Formula  Symmetry  System  Theory  Remark  Result
unpassivated β-Ga$_2$O$_3$ (010) surface  -  etch step *OH + *OH → *O + H2O(g) (H2O forming from OH and a neighbouring OH; once the site has reacted with 2 HCl), 1.37 nm² slab model  rev-vdW-DF2//r2SCAN+rVV10  not checked against measurements; a higher saddle may lie on the way; the initial surface may have a lower form; the saddle covers only a later part of the step; the surface is metastable, as it has a lower form  kinetic barrier 1.37 eV
(10$\bar{1}$0) surface of AlN with one NH$_2$ group on each outermost aluminum atom and one hydrogen atom on each outermost nitrogen atom  -  reaction N-H* + N-Al(NH2)2* → (N)2Al(NH2)* + NH3 (condensation; following N-H* + AlMe3 → N-AlMe2* + CH4 and then N-AlMe2* + NH3 → N-AlMe(NH2)* + CH4 and then N-AlMe(NH2)* + NH3 → N-Al(NH2)2* + CH4; the grafted Al is bonded to one N and one NH2 of the surface), lateral cell size 0.93 nm²  HSE06-D3(BJ)//r2SCAN+rVV10  not checked against measurements; may be largely strain; the path ends above the lowest product, and the step's own rise may be far lower  overall barrier height including desorption, max(E$_j$ − E$_i$) over all states i and later states j 2.68 eV
amorphous Ga-Zn oxide (Ga:Zn = 1:2)  -  Zn atom (with a share of the trapped electrons; neighbours O at 1.95, 2.00 and 2.07 Å; nearest metal Ga at 2.41 Å; 4.01 Å from the defect) at interstitial H (charge -1; as a hydroxyl; nearest metals Zn at 2.2 Å, Zn at 2.4 Å, Zn at 2.4 Å, Zn at 2.5 Å and Zn at 2.6 Å)  DFT-r2SCAN  a learned potential made the glass; metals trap two of the electrons, and in HSE06 such forms are almost never as stable as charge +1; includes a lasting rearrangement of the glass  increase in s-electron count within the atomic sphere relative to the same atom without the defect 0.11
Cl replacing Ni at the coincident-site interface formed by Si-terminated NiSi$_2$(111) and Ta-terminated WC-type TaN(0001)  -  one impurity atom per 0.88 nm², near-coincidence match of 7:12 surface cells, in-plane rotation 10.9°, misfit accommodated by straining TaN -1% and -1%  RPBE  not checked against measurements; an idealized interface, with no sites tried inside the TaN; the solute relaxes over 1 Å off that site  minimum segregation energy over all sites, relative to a substitutional site in bulk NiSi$_2$ (negative if bound) -2.42 eV
single magnesium adatom at the B-type step edge, with its triangular microfacet, on hafnium (0001)  -  -  transition-state theory on r2SCAN+rVV10 with PBEsol's prefactor  this method missed its lab check on barriers; the slab's magnetism may be an artefact; only a scale, as the barrier is under 3 kT  terrace site-to-site jump frequency per path at 400 °C 2.7e+11 s⁻¹
W on Hf's site near the interface of monoclinic HfO2(001) on amorphous SiO2  -  interface 2, 1.1 Å deep in monoclinic HfO$_2$, 7 bonds to O  TASK  one site in one model; the same calculation in HSE06 missed its lab check  effective correlation energy U_eff at charge state +1 0.04 eV; effective correlation energy U_eff at charge state 0 0.95 eV
amorphous ternary oxide containing indium and gallium in a mole ratio of 1 to 1  -  O atom (neighbours Ga at 1.87 Å (which has 5 O), In at 2.09 Å (5 O), In at 2.12 Å (5 O); 2.28 Å from the defect) at an O vacancy (charge +2; the missing O was bonded to 2 In and 2 Ga; nearest metals Ga at 2.0 Å, Ga at 2.1 Å, In at 2.4 Å, In at 2.5 Å and Ga at 3.2 Å), broadening of 1 eV, energy axis shifted so the ZnO peak matches experiment  r2SCAN with half a core hole  such values missed their lab check; a learned potential made the glass  X-ray absorption onset E$_{onset}$ at the O K edge (0.25 Mb criterion) 531.63 eV; spectral centroid E$_c$ of the oxygen K-edge absorption in the range 528 to 548 eV 538.53 eV; energy of the 1st of 3 peaks in the oxygen K-edge X-ray absorption spectrum 533.8 eV; O K-edge absorption peak energy (2nd of 3 peaks) 536.7 eV; energy of the 3rd of 3 absorption maxima at the oxygen K edge 539.5 eV
adsorbate cyclo[CH$_2$CH$_2$CH$_2$CH$_2$CH$_2$] on a CoSi$_2$(110) slab with Co and Si both in the terminating layer  -  -  rev-vdW-DF2  -  vibrational zero-point energy change accompanying adsorption -0.03 eV; Bader charge on the adsorbate (net) -0.02 e; work function change upon adsorption at one adsorbate per 1.21 nm² -0.39 eV; largest harmonic frequency of the adsorbed species 2998 cm⁻¹
amorphous In-Zn oxide (In:Zn = 1:2)  -  H atom (neighbours Zn at 1.81 Å (which has 4 O), In at 1.90 Å (4 O); nearest O at 2.54 and 2.59 Å) at an O vacancy with one H 4.2 Å away (charge -1; as H on metal; the missing O was bonded to 2 In and 2 Zn; the metals nearest to the vacant site are In at 1.6 Å, Zn at 2.0 Å, Zn at 2.5 Å, In at 3.1 Å and Zn at 3.3 Å)  LAK on r2SCAN geometries  such values missed their lab check, which had only other elements; a learned potential made the glass; it may ionize in a larger cell; metals trap two of the electrons, and in HSE06 such forms are almost never as stable as charge +1; the sign means little, as η is near 1  ²H NMR quadrupolar coupling parameter C_Q 0.031 MHz; asymmetry η$_Q$ of the quadrupole coupling tensor 0.90
V_Ga near the interface of Si$_3$N$_4$ on the polar faces of Al$_{0.25}$Ga$_{0.75}$N  -  depth 3.2 Å in Al$_{0.25}$Ga$_{0.75}$N from interface 1 between metal-polar (0001) Al$_{0.25}$Ga$_{0.75}$N and Si$_3$N$_4$  DFT-r2SCAN  one site in one model; a metastable level in HSE06; the defect moves or rebonds away from this site; includes a wider rearrangement of the stack; the same calculation in HSE06 missed its lab check  Fermi level position above the Al$_{0.25}$Ga$_{0.75}$N VBM where the stable charge state changes between +3 and +2 0.51 eV
polar orthorhombic (Pca21) Hf0.5Zr0.5O2 with Ge on 3.12% of the cation sites and Ce on 3.12% of the cation sites  -  stress-free, one quasi-random Hf15Zr15GeCeO64 cell  r2SCAN+rVV10  -  average clamped static dielectric constant 23.6; κ along the long axis a (static, fixed strain) 20.2; ε$_{22}$(0), electronic plus ionic, at fixed strain 25.3; static relative permittivity ε$_r$ along the polar c-axis at constant strain 25.2
gaseous GeMeCl2  -  name: dichloro(methyl)germanium  binary-encounter-Bethe (BEB) theory on Hartree-Fock orbitals with an ωB97M-V threshold  this method missed its lab check  maximum total electron ionization cross section σ$_{max}$ 12.2 Å²
amorphous ternary oxide containing gallium and zinc in a mole ratio of 1 to 5  -  Zn atom (bonded to 4 O; 3.70 Å from the defect) at an O vacancy with one H 2.3 Å away (charge -1; as H on metal; the missing O was bonded to 1 Ga and 3 Zn; the metals nearest to the vacant site are Zn at 1.3 Å, Ga at 1.5 Å, Zn at 2.0 Å, Zn at 2.4 Å and Zn at 3.5 Å)  DFT-r2SCAN  such values missed their lab check; a learned potential made the glass; metals trap two of the electrons, and in HSE06 such forms are almost never as stable as charge +1  electric quadrupole interaction constant C_Q(⁶⁷Zn) 22.0 MHz; asymmetry η$_Q$ of the quadrupole coupling tensor 0.44
reaction of MoI$_4$ with CH$_3$OH to form Mo(CH$_3$O)I$_3$ and HI in the gas phase  -  -  PW6B95-D3(BJ)//ωB97X-D3(BJ)  the same calculation in ωB97M-V missed its lab check on transition metals' reaction enthalpies  ΔH of reaction at 298 K 31.6 kJ/mol
otherwise H-terminated Si(111)  -  band of the Si-H stretch of SiH bonded to three Si (one mode per cell) at the reacting site after the step BH3(g) → BH2* + H* (at two neighbouring top atoms (bare Si and bare Si)), A$_{cell}$ = 1.2 nm²  rev-vdW-DF2  not checked against measurements; the product may have lower forms  surface-normal component of the infrared intensity per cell 10 km/mol
amorphous InGaZnO$_4$ surface carrying 6.9 × 10¹⁴ OH/cm²  -  band of the O-H stretch of OH bonded to Ga (one mode per cell) at the reacting site before the step O-H* + WF6 → O-WF5* + HF, A$_{cell}$ = 1.2 nm²  DFT-PBEsol  not checked against measurements; one small patch, and a learned potential made the glass; rough, from few k-points  IR intensity per cell summed over both in-plane directions 14 km/mol
Ga3AlP4  P-43m  Ti on Ga's site, an ordered alloy, with the pure elements as reservoirs  r2SCAN with HSE06 band edges  not checked against measurements  formation energy for E$_F$ in the middle of the band gap 0.45 eV; most stable charge state with the Fermi level at midgap 0.00 e
single magnesium adatom at the B-type step edge, with its triangular microfacet, on titanium (0001)  -  -  RPBE  the same calculation in r2SCAN+rVV10 missed its lab check on barriers  upper-terrace diffusion barrier (hopping) 0.078 eV; edge-diffusion activation barrier at the lower step edge (hop mechanism) 0.098 eV; step-descent barrier by hopping, from the upper step edge 0.714 eV; Ehrlich-Schwoebel (ES) barrier, hopping mechanism, as descent saddle minus terrace saddle 0.619 eV; activation energy for step descent via the exchange mechanism, starting at the upper edge 0.616 eV; additional step-edge barrier for exchange descent, taken as descent saddle energy minus terrace saddle energy 0.521 eV
gaseous ICl2  -  name: iodine dichloride  binary-encounter-Bethe (BEB) theory on G0W0 levels//ωB97X-D3(BJ)  not checked against measurements  Maxwellian EII rate coefficient at kT_e = 2 eV 3.3e-16 m³/s; Maxwellian EII rate coefficient at kT_e = 3 eV 2.9e-15 m³/s; Maxwellian EII rate coefficient at kT_e = 5 eV 1.9e-14 m³/s; Maxwellian EII rate coefficient at kT_e = 10 eV 9.5e-14 m³/s
wurtzite GaN  P63mc  Ca on Ga's site next to Ge on Ga's site, charge +1, spin 1/2, about C1 symmetry, nucleus: N with 3 Ga at 1.96 to 1.98 Å and 1 Ca at 2.25 Å, with the most spin  r2SCAN on HSE06 geometries  -  ¹⁴N nuclear quadrupole coupling constant 2.76 MHz; local spin population from Voronoi analysis 0.642 electrons
a free-standing (110) film of 6 cation layers cut from rutile (P42/mnm) TiO2  -  2×1 cell, bare, doped with 2 Ga for Ti and 1 O vacancy per 38 Å² cell, dopants in the outermost cation layer  r2SCAN+rVV10  not checked against measurements; the k-mesh can miss a band edge  vacuum level on the side nearer the dopants minus the valence band edge energy 7.29 eV; IE (face away from the dopants) 7.63 eV; electron affinity χ on the dopant side 4.94 eV; electron affinity χ on the far side of the film 5.28 eV; calculated VBM–CBM gap (counting any surface states) 2.35 eV
amorphous HfO$_2$ (6.7 OH per nm²) after substitution of F for OH at 5.0 per nm²  -  recoil ejection of HfF from the surface, single trajectory, E$_{recoil}$ = 26.71 eV, HfF with its bridging ligands kicked collectively along the outward normal, 5 Hf–O + 1 F–Hf bonds to the surface, Hf depth 4.36 Å below the top atom, cell area 1.19 nm², 0 K, leaving fragment = kicked atoms + ligands still attached − any lost  r2SCAN molecular dynamics  may be off, as the trajectory didn't conserve energy well; a learned potential made the glass  retarding force on the leaving fragment at 241.3 fs 4.74 eV/Å; retarding force on the leaving fragment at 280 fs -4.76 eV/Å; retarding force on the leaving fragment at 322 fs -3.46 eV/Å; retarding force on the leaving fragment at 364 fs 7.92 eV/Å; retarding force on the leaving fragment at 410.5 fs 0.82 eV/Å
aqueous-phase reaction SiF$_3$-Si(SiH$_3$)(GeH$_3$)$_2$ + F⁻ (Si–Si cleavage, SiGe cluster model)  -  3 added explicit waters, c(etchant) = 1 mol/L, along the associative path  PBE0-D3(BJ)/SMD//B3LYP-D4  this method missed its lab check; the change with temperature is unreliable  decadic logarithm of the Eyring–Polanyi rate per bond in s⁻¹ at 80 °C with etchant at 1 mol dm⁻³ 5.2
bilayer of GaSe-type In2SeTe (Se-In-In-Te from the bottom) in AbbA CbbC stacking  -  stacking notation starts at the bottom, capitals mark anions  HSE06-D3(BJ) on r2SCAN+rVV10 geometries  not checked against measurements; sensitive to the layer spacing, which this method didn't relax  relative stacking energy (reference: AbbA BaaB) -14.74 meV per unit cell
hydroxylated α-Al$_2$O$_3$ (0001) with a bridging OH density of 15.3 nm⁻²  -  reaction O-H* + Ge(OEt)4 → O-Ge(OEt)3* + EtOH (first ligand exchange), lateral cell size 1.37 nm²  HSE06-D3(BJ)//r2SCAN+rVV10  r2SCAN+rVV10 missed its lab check on barriers  energy barrier relative to the adsorbed reactants 0.39 eV; E(TS) − E(separated reactants) -0.90 eV; activation barrier for the reverse reaction, starting from the adsorbed products 0.83 eV; overall barrier height including desorption, max(E$_j$ − E$_i$) over all states i and later states j 0.82 eV
IrAl$_3$  P6$_3$/mmc, hexagonal  suspended (10$\bar{1}$0)-oriented film, 0.83 nm in thickness,, 7 atomic layers, Al-terminated on both sides, T = 300 K, transport along [1$\bar{2}$10]  RPBE on rescaled r2SCAN geometries  not checked against measurements  G$_{ball}$/W (ΔE$_F$ = -0.2 eV) 4.58 G₀/nm; G$_{ball}$/W (ΔE$_F$ = -0.1 eV) 4.08 G₀/nm; G$_{ball}$/W (ΔE$_F$ = +0.1 eV) 3.30 G₀/nm; G$_{ball}$/W (ΔE$_F$ = +0.2 eV) 4.57 G₀/nm
InGaZnO4 (R3m) with V on 11.1% of the Ga sites (1.4×10²¹ cm⁻³)  -  crystal with Ga and Zn in separate layers, periodic array of neutral dopants, at the undoped r2SCAN lattice, site symmetry m, no spin-orbit coupling  DFT-r2SCAN  not checked against measurements; another form is close in energy, and other methods may prefer it  calculated centroid of the majority-spin V d-derived in-gap level, measured from the valence band maximum 1.83 eV; calculated bottom edge of the V d level (majority spin) in the gap relative to the VBM 1.81 eV; calculated top of the majority-spin-channel V d defect band in the gap, referenced to the VBM 1.85 eV; occupation of the V d level in the gap, majority spin 96 %; V contribution to the V d level within the band gap, majority-spin channel 81 %
amorphous 2:1:2 indium-gallium-zinc oxide  -  Zn atom (bonded to 4 O; 3.61 Å from the defect) at an O vacancy (charge +2; the missing O was bonded to 2 In and 1 Ga; nearest metals Ga at 2.0 Å, In at 2.2 Å, In at 2.5 Å, Ga at 3.3 Å and Zn at 3.6 Å)  LAK on r2SCAN geometries  such values missed their lab check; a learned potential made the glass; includes a lasting rearrangement of the glass  electric quadrupole interaction constant C_Q(⁶⁷Zn) -21.2 MHz
β-Si$_3$N$_4$  -  substitutional Ti impurity at the Si site adjacent to an interstitial H atom, spin magnetic moments of 0 and 1 μB in charge states +1 and 0, respectively, metastable in charge state 0  r2SCAN + one-dimensional multiphonon theory with HSE06 coupling  other routes probably dominate; depends on where the coupling is taken; such values missed their lab check badly, and real capture can be far faster  direct NMP hole capture cross section, 300 K, charge state 0 1.5e-21 cm²
bare (010) surface of NiSi (space group Pnma, b < a and b < c)  -  N atom (bonded to H and 2 Si, and to Si of the surface) of intact adsorbed SiMe3(NHSiMe3), adsorbate coverage of 0.44 per nm²  r2SCAN+rVV10  the thin slab distorts; the surface is metastable, as it has a lower form; at best metastable, as a reacted form is lower  N–H bond length 1.03 Å; smallest bonded N–Si distance 1.86 Å; largest bonded N–Si distance 1.87 Å; N–Si bond length to the surface 2.03 Å; Δz above the uppermost heavy atom of the adsorbate-free surface 2.1 Å
amorphous 2:3:1 indium-gallium-zinc oxide  -  In atom (bonded to 6 O; 2.79 Å from the defect) at interstitial H (charge -1; as a hydroxyl; nearest metals Ga at 2.4 Å, Zn at 2.6 Å, In at 2.8 Å, Ga at 3.0 Å and Ga at 3.1 Å)  LAK on r2SCAN geometries  such values missed their lab check, which had only other elements; a learned potential made the glass; metals trap two of the electrons, and in HSE06 such forms are almost never as stable as charge +1; includes a lasting rearrangement of the glass; the sign means little, as η is near 1  indium-115 quadrupolar coupling C_Q -124 MHz
Rh(hfac)(CO)2 adsorbed on Rh(211) precovered with 5.6 O per nm²  -  1.78 nm² cell, hfac: hexafluoroacetylacetonate  rev-vdW-DF2  this method missed its lab check on clean surfaces; it binds differently on the clean surface  change in adsorbate binding energy from the clean surface (positive = weakened, negative = strengthened) 1.76 eV